Q: What does rev-vdW-DF2 give for the cyclic fragment cyclo[C(CH2CH3)(SiI2)CHCHCHCH] on the Si-terminated IrSi(011) slab (cell axes b < a < c)?
A: The longest Si–I bond in the adsorbed species is 2.59 angstrom.

Task: estimate the rev-vdW-DF2 result for SiI3OC(CH3)(CHC(CH3)(O))/CoSi(100) (Co/Si termination) (remark: a lower, chelated state may have been missed).
Answer: longest Si–I bond in the adsorbed species 2.56 angstrom

Q: What does rev-vdW-DF2 give for SiI2OC(CH3)(CHC(CH3)(O)) adsorbed on Sc/Si-terminated ScSi(010) (axes c < a < b)?
A: The longest Si–I bond in the adsorbed species is 2.79 angstrom.

Q: What does rev-vdW-DF2 give for SiI2CH2CHCH2/RhSi(011) (MnP-type, Si-terminated, axes b < a < c) (remark: some starts fell apart, so it may be short-lived)?
A: The longest Si–I bond in the adsorbed species is 2.72 angstrom.